Calculated properties

r²SCAN run on interstitial H in amorphous In-Ga-Zn oxide (In:Ga:Zn = 2:1:2), 161-atom sample no. 1, Fermi level at the conduction band minimum, against ½H2 (remark: a learned potential made the glass; the activation energy is too high, to judge by measurements) finished: formation plus migration energy for long-range diffusion, from the lowest-energy site, charge state +1 = -0.08 eV
r²SCAN run on ZrC (Fm-3m), O interstitial defect (O_i), energetically most favorable site, O dislodges C and takes its place, 6 Zr and 1 C around O, host C moved off regular sites, for H2O decomposing to dissolved O and free H2 (remark: not checked against measurements) finished: energy of solution ΔE_sol (ZPE not included) = 1.15 eV, ZPE-corrected solution energy = 0.91 eV
rev-vdW-DF2 run on the transition state for diffusion of O into the Al-terminated NiAl(100) surface, the most weakly bound atom of an adsorbed layer of 10.6 O atoms/nm² (7 per cell), with the others left on the surface, between its most stable site on the surface and that up to 2.15 Å deep (remark: the layer reconstructs the surface, and other reconstructions may be lower; a whole plane shifted sideways, so it may depend on the slab's size; the saddle leads to a state with a displaced host atom) finished: greatest distance moved by a host atom under the combined influence of the cell's O atoms = 2.39 Å, elastic energy stored in the cell's host lattice by all its oxygen atoms = 5.17 eV
BEEF-vdW on rev-vdW-DF2 geometries run on hydroxylated monoclinic HfO2(-111), with 2.3 terminal OH and 2.3 bridging OH per nm², ordered monolayer of the silanetriol C8H20O3Si (O-H* + R-Si(OH)3 → O-Si(OH)2R* + H2O, R = octyl) (remark: this kind of calculation missed its lab check; the silanes aren't cross-linked; at one density or more, protons moved, so the layer isn't quite the equation's product; at one density or more, includes a rearrangement of the surface) finished: energetically most favourable coverage on a per-molecule basis, of 2.29 and 4.58 = 2.29 molecules/nm²
rev-vdW-DF2 run on the reaction Mo(CO)6* → Mo(CO)5* + CO* on Si-terminated Mo5Si3(110) finished: transition-state Mo–C bond length for the bond being broken = 2.23 Å, magnitude of the TS imaginary frequency with the slab atoms held fixed = 154 cm^-1, net Bader charge on the adsorbate in the activated complex = -0.87 e, ZPVE correction to the forward barrier height = -0.06 eV
HSE06 ΔSCF on r2SCAN+rVV10 geometries run on amorphous SiO2 surface with OSiMe3 and OH densities of 2.1 and 2.1 nm⁻², respectively, surface Si atom (bonded to O and 2 C, and to O of the adsorbate; 1.7 Å below the adsorbate-free surface's top heavy atom) beside reacted atomic O (turned into CH3O (with CH3 from the slab, on Si)), θ = 0.69 nm⁻² (remark: its lab check passed, but had no case like this; one small patch, and a learned potential made the glass; the surface is metastable, as it has a lower form; other products may be lower) finished: Si 2p3/2 binding energy (referenced to the vacuum level of the adsorbate-free surface, calibrated to one measured line) = 106.32 eV, XPS chemical shift of Si 2p3/2 from the substrate component = -2.10 eV
r2SCAN+rVV10//rev-vdW-DF2 run on reaction Rh(cod)(Cp)* + O* → Rh(cod)* + cyclo[CH(O)CHCHCHCH]* on Rh(211), cod: 1,5-cyclooctadiene (remark: the same calculation in rev-vdW-DF2 missed its lab check; an adsorbate's ring lies on the surface, and has nearly left its metal; only an estimate, as no saddle converged; the slab's lower magnetic state isn't used) finished: activation energy relative to the separately adsorbed reactants = 1.22 eV
PBE0-D3(BJ)/SMD//B3LYP-D4 with no outer waters run on the aqueous conversion of [Sb(H2PO4)2(OH)(H2O)] (seesaw, singlet, ligand bound by 2 phosphoryl O, protonated at phosphoryl O ×4) to [Sb(H2PO4)2(OH)(H2O)2] (square pyramidal, singlet, ligand bound by 2 phosphoryl O, protonated at phosphoryl O ×4), balanced by liquid water; ligand, in any protonation state: phosphate (remark: not checked against measurements) finished: standard Gibbs energy change at 25 °C = -0.3 kJ mol⁻¹
HSE06 on r2SCAN geometries run on amorphous 2:3:1 indium-gallium-zinc oxide, Ga atom (bonded to 4 O; 2.45 Å from the defect) at interstitial H (charge -1; as a hydroxyl; nearest metals Ga at 2.4 Å, Ga at 2.5 Å, In at 2.6 Å, Ga at 2.8 Å and In at 3.2 Å) (remark: such values missed their lab check; a learned potential made the glass; the structure isn't a minimum in HSE06; metals trap two of the electrons, and in HSE06 such forms are almost never as stable as charge +1) finished: ⁷¹Ga quadrupolar coupling constant C_Q = 20.5 MHz
r2SCAN with a full core hole run on amorphous In-Zn-O with In:Zn = 1:5, O atom (of a hydroxyl; neighbours Zn at 2.00 Å (which has 5 O), Zn at 2.00 Å (4 O), Zn at 2.02 Å (4 O); H at 1.022 Å; 1.02 Å from the defect) at interstitial H (charge +1; as a hydroxyl; nearest metals Zn at 2.4 Å, Zn at 2.4 Å, Zn at 2.4 Å, Zn at 2.5 Å and Zn at 2.5 Å), 1 eV broadening, energies calibrated against the measured ZnO peak (remark: not checked against measurements; a learned potential made the glass) finished: O K-edge peak absorption cross section (single peak) = 1.44 Mb
r2SCAN+rVV10 run on (2×1)-reconstructed Si0.5Ge0.5(100) surface with each dimer atom terminated by one hydrogen atom, etch step H(g) → H (on the site's neighbour Si), with the surface's Ge-Si parted (the first reaction of H• near the Si-Si back bond of (*GeH)(*Si)2SiH), near the site: one Si that starts bonded to Si at 2.35, Ge at 2.38, Ge at 2.40 and Ge at 2.41 Å, 1.22 nm² cell (remark: its k-points omit Γ, so the gap may be too wide; one random arrangement of the alloy) finished: E_HOMO − E_vac of the slab before reaction = -5.06 eV, E_LUMO − E_vac of the slab before reaction = -3.38 eV
r2SCAN on HSE06 geometries run on diamond (C), vacancy next to a Be substitutional (Vac_C–Be_C), charge -3, spin 1/2, about Cs symmetry, nucleus: C with 4 C at 1.54 to 1.55 Å, 2.47 Å from the atom with the most spin, mean of 4 alike (remark: in a test radical the isotropic part was over 25% off the all-electron value) finished: isotropic ¹³C hyperfine coupling constant = 19.4 MHz, dipolar part of the ¹³C hyperfine interaction, (A∥ − A_iso)/2 = 2.62 MHz
binary-encounter-Bethe (BEB) theory on G0W0 levels//ωB97X-D3(BJ) run on gaseous InMe2(tBu), name: (tert-butyl)dimethylindium (remark: this method missed its lab check) finished: peak total electron-impact ionisation cross-section = 23.6 Å²
rev-vdW-DF2 run on surface reaction Ir(acetylacetonate)* + H* → Ir* + acetylacetone* on Ir(100), Hacac: acetylacetone (enol), acac: acetylacetonate (remark: the saddle is only one stage's, and another may be higher; DFT didn't follow the whole path) finished: transition-state Ir–O bond length for the bond being broken = 3.39 Å, O-H bond length in the transition state (forming bond) = 1.00 Å, magnitude of the TS imaginary frequency with the slab atoms held fixed = 36 cm^-1, net Bader charge on the adsorbate in the activated complex = -0.15 e, ZPVE correction to the forward barrier height = 0.14 eV
HSE06 on r2SCAN geometries run on amorphous In-Zn oxide (In:Zn = 1:3), O atom (bonded to 1 In and 3 Zn; 2.78 Å from the defect) at interstitial H (charge +1; as a hydroxyl; nearest metals Zn at 2.4 Å, Zn at 2.5 Å, In at 2.6 Å, In at 2.9 Å and Zn at 2.9 Å) (remark: such values missed their lab check; a learned potential made the glass; includes a lasting rearrangement of the glass) finished: electric quadrupole coupling constant C_Q of the O-17 nucleus = 2.51 MHz
LAK on r2SCAN geometries run on amorphous 1:4:1 indium-gallium-zinc oxide, Ga atom (bonded to 4 O at 1.83 to 1.93 Å), non-defective cell, melt-quench realization 4 (remark: such values missed their lab check; a learned potential made the glass) finished: ⁷¹Ga quadrupolar coupling constant C_Q = 17.9 MHz
HSE run on Si2N2O (Cmc21), Ni on Si's site, net spin 5 μB at charge +1 and 4 μB at charge 0 (remark: the spin is unsure; such values missed their lab check) finished: ΔE_rel at q = +1, initial geometry q = 0 = 0.69 eV, Huang–Rhys factor for lattice relaxation after the charge-state change 0 → +1, evaluated in charge state +1 = 12, accepting-mode phonon energy ħΩ for charge state +1, along the +1/0 configuration coordinate = 44 meV, ΔE_rel at q = 0, initial geometry q = +1 = 0.78 eV, Huang–Rhys factor for lattice relaxation after the charge-state change +1 → 0, evaluated in charge state 0 = 13, accepting-mode phonon energy ħΩ for charge state 0, along the +1/0 configuration coordinate = 50 meV
r2SCAN with half a core hole run on amorphous In-Ga-O with In:Ga = 1:5, mean spectrum of 8 random O atoms, defect-free, melt-quenched sample 2, broadened by 1 eV, energy scale aligned to the experimental peak of ZnO (remark: such values missed their lab check; a learned potential made the glass) finished: O K-edge absorption onset at a cross section of 0.25 Mb = 532.59 eV, spectral centroid Ec of the oxygen K-edge absorption in the range 528 to 548 eV = 539.25 eV, O K-edge XANES peak energy (peak 1 of 2) = 534.9 eV, energy position of oxygen K-edge XANES peak 2 of 2 = 539.0 eV
r2SCAN on HSE06 geometries run on 3C-SiC, Si vacancy defect next to N substituting for C (Vac_Si–N_C), 3C phase, defect charge -1, total spin 1, near-C3v symmetry finished: integrated spin density summed over all C sites = 1.93 electrons, integrated spin density summed over all N sites = 0.00 electrons, integrated spin density summed over all Si sites = 0.07 electrons
r2SCAN molecular dynamics run on Si(111), with one Cl on each top Si atom, one impact of a neutral 50 eV Ar atom, incident along the normal, aimed at a point 0.1 Å from the highest Si atom, on a line that passes 0.10 Å from Cl 2.1 Å above the top and 0.10 Å from Si at the top, slab at 0 K, depths below the host's highest atom, negative above it (remark: one trajectory, not a mean) finished: kinetic energy of the substrate at t = 47.3 fs = 40.11 eV, kinetic energy of the substrate at t = 72.2 fs = 22.62 eV, kinetic energy of the substrate at t = 98.8 fs = 9.31 eV, kinetic energy of the substrate at t = 123.9 fs = 4.43 eV, kinetic energy of the substrate at t = 150.9 fs = 6.85 eV, kinetic energy of the substrate at t = 177.9 fs = 7.21 eV
r²SCAN run on H_i in a-In-Zn-O (In:Zn = 2:1), mean across samples, EF at CBM, reservoir ½H2 (remark: a learned potential made the glass; the activation energy is too high, to judge by measurements) finished: formation plus migration energy for long-range diffusion, from the lowest-energy site, charge state +1 = -0.39 eV
r²SCAN run on amorphous 3:1:1 indium-gallium-zinc oxide, O atom (bonded to 3 In and 1 Zn; 3.77 Å from the defect) at an O vacancy (charge 0; the missing O was bonded to 3 In; nearest metals In at 1.7 Å, In at 1.9 Å, In at 2.0 Å, In at 3.6 Å and Zn at 3.7 Å) (remark: not checked against measurements; a learned potential made the glass; with the core hole its sign may differ) finished: O 1s binding energy shift without final-state effects, relative to the O average in the defect-free film = 0.24 eV, O 1s BE shift (initial state only, same atom, defective minus pristine) = -0.01 eV
PBEsol on HSE06 geometries run on zinc-blende GaP (F-43m), Ge on P's site, charge 0, spin 1/2, about C1 symmetry, nucleus: Ga with 3 P at 2.34 to 2.36 Å and 1 Ge at 2.52 Å, 2.52 Å from the atom with the most spin (remark: sensitive to the k-mesh) finished: N↑ − N↓ in the atom's Voronoi cell = 0.084 electrons
r²SCAN run on amorphous In2O3 (a-In2O3), O atom (bonded to 4 In; to 3 In without the defect; 3.34 Å from the defect) at an O vacancy holding two H (charge 0; as two H on metals; the missing O was bonded to 3 In; nearest metals In at 2.2 Å, In at 2.3 Å, In at 2.4 Å, In at 3.2 Å and In at 3.2 Å) (remark: not checked against measurements; a learned potential made the glass; with the core hole its sign may differ) finished: O 1s binding energy shift without final-state effects, relative to the O average in the defect-free film = 0.12 eV, O 1s BE shift (initial state only, same atom, defective minus pristine) = 0.09 eV
HSE run on wurtzite AlN (P63mc), K on Al's site, net spin 0 μB at charge 0 and 1 μB at charge -1 (remark: the spin is unsure; may be a broken-symmetry spin state) finished: ΔQ in the one-dimensional configuration coordinate diagram (0/-1) = 1.87 amu^½ Å, max. atomic displacement, 0/-1 = 0.20 Å
PBEsol on r2SCAN geometries run on excess Au atom in non-crystalline W36Si14N50, seeded in the largest open-volume sites and relaxed, site-averaged (remark: the same calculation in r2SCAN missed its lab check; a learned potential made the glass; other atoms move most in some hops; the glass settled further at some sites; single hops understate the barrier to diffusion) finished: lowest barrier for a single hop = 1.20 eV, saddle-point solution energy of the lowest-barrier hop vs. bulk Au = 2.31 eV
transition-state theory with Eckart tunneling on ωB97M-V//ωB97X-D3(BJ) (ωB97X-V for some structures) run on the gas-phase ligand exchange WHCl5 + BH3 → WH2Cl4 + BH2Cl (remark: not checked against measurements; in ωB97M-V at 300 °C it's limited by collisions, so only an upper bound; overstated, as the saddle lies below the reactants; another path may be far faster) finished: log10 of the high-pressure-limit rate constant (cm³ molecule⁻¹ s⁻¹) at 100 °C = -9.2, log10 of the high-pressure-limit rate constant (cm³ molecule⁻¹ s⁻¹) at 200 °C = -9.2, log10 of the high-pressure-limit rate constant (cm³ molecule⁻¹ s⁻¹) at 300 °C = -9.2, log10 of the high-pressure-limit rate constant (cm³ molecule⁻¹ s⁻¹) at 400 °C = -9.3
r²SCAN run on one oxygen atom introduced into the amorphous W2N structure, averaged over cells (remark: not checked against measurements; a site's energy may be too low, if the glass itself settled; a cell of the glass isn't fully settled; the settled glass's own saddles weren't calculated, which makes the barrier unsure; a most stable site has a host atom moved to another place, and a lower one may have been missed; the glass itself settled at a site, which makes this unsure; one hop may have a higher saddle; a learned potential made the glass) finished: ZPVE correction to the diffusion activation energy = 0.00 eV
HSE run on zinc-blende AlAs (F-43m), Te on As's site next to a vacancy of As, in its lowest form at each charge (remark: not checked against measurements) finished: ΔEf (q = 0) at a hydrostatic volume change ΔV/V0 = -1.5% = -103 meV, ΔEf (q = 0) at a hydrostatic volume change ΔV/V0 = +1.5% = 86 meV, E_f(ε) − E_f(0) for charge state q = 0, biaxial strain ε = -2% in the (001) plane, most favorable orientation = -523 meV, E_f(ε) − E_f(0) for charge state q = 0, biaxial strain ε = +2% in the (001) plane, most favorable orientation = -49 meV, change in defect formation energy at -1% strain under uniaxial stress along [110] for charge state 0, most favorable orientation = -133 meV, change in defect formation energy at +1% strain under uniaxial stress along [110] for charge state 0, most favorable orientation = -29 meV
ωB97M-V/SMD//B3LYP-D4 with no outer waters run on [Mn(SO4)(OH)(H2O)4]⁻(aq), distorted octahedral, sextet, ligand bound by 1 sulfuryl O; ligand, in any protonation state: sulfate finished: highest occupied orbital eigenvalue εH = -8.720 eV, energy of the lowest unoccupied molecular orbital (which may be diffuse) = 0.602 eV, solvation energy from a continuum solvent model = -411.8 kJ mol⁻¹, electric dipole moment with respect to the center of mass = 19.36 D
r²SCAN run on W substituting for Co at the (112)[1-10] Σ3 symmetric tilt grain boundary in fluorite-type CoSi2, 1.04 nm² per solute atom (remark: not checked against measurements; the fracture surfaces are metastable; a lower, rearranged form isn't counted; may not be fully relaxed; the host has moments that may be an artifact) finished: Rice-Wang change in work of separation per solute atom, solute left in its as-cleaved position (negative if embrittling) = -0.02 eV, ΔW_sep per unit area, no solute redistribution after cleavage = 0.00 J m-2, free-surface segregation energy from its most stable form, off the lattice sites beside an empty Co site, in bulk CoSi2 (negative if bound) (solute left where the cleavage finds it) = -1.24 eV
RPBE//r2SCAN+rVV10 run on initially bare tetragonal SrTiO3(001), SrO-ended, after replacing 9.9 O per nm² by S, surface area of 1.21 nm² per cell (remark: the slab may be too thin; this coverage is unstable against its neighbours, or a lower structure was missed) finished: shift of the vacuum level from the unmodified surface, relative to the potential deep in the slab = 3.16 eV